Calculated properties

compound & case & method & result \\
\hline
polar orthorhombic (Pca21) ZrO2 with Si on 6.25% of the cation sites & (001) film at -1% biaxial strain, one quasi-random Zr30Si2O64 cell & r2SCAN+rVV10 & effective coordination number of Si 4.9; mean bond length of Si 1.734 Å; effective coordination number of Zr 6.5; mean bond length of Zr 2.127 Å; effective coordination number of O 3.1; mean bond length of O 2.079 Å \\
monoclinic HfO$_{2}$ (space group P21/c) with 6.25% Si on the cation sublattice, the dopants stacked plane by plane in adjacent cation planes perpendicular to the c axis of the polar phase & Hf$_{30}$Si$_{2}$O$_{64}$ supercell, cell shape and volume relaxed to zero stress & r2SCAN+rVV10 & effective coordination number of Si 4.8; mean bond length of Si 1.777 Å; effective coordination number of Hf 6.5; mean bond length of Hf 2.112 Å; effective coordination number of O 3.1; mean bond length of O 2.077 Å \\